Computed values

| crystal | system | theory | remark | ¹⁷O quadrupole coupling C_Q (eQV_zz/h) [MHz] |
|---|---|---|---|---|
| low-density amorphous InGaZnO4 (5.24 g/cm³) | O atom (bonded to 1 In, 1 Ga and 1 Zn at 1.86 to 2.11 Å), defect-free, quenched sample 8 | LAK on r2SCAN geometries | such values missed their lab check; a learned potential made the glass | 2.95 |